Computed values

TiAl12 in Im-3, cubic was studied in DFT (r2SCAN), where its K_0 equals 84 GPa.
Within DFT (r2SCAN), VSbO5 in P212121, orthorhombic is found to have a K_0 of 55 GPa.